* Sn$_3$SiO$_8$ (space group R$\bar{3}$, No. 148): MACE-MPA-0 (machine-learned potential) bulk modulus 233 GPa
* TiNbO$_4$ (space group P$\bar{4}$m2, No. 115), pressure: 1.5 GPa: DFT-PBEsol mean atomic volume 10.0 Å³ per atom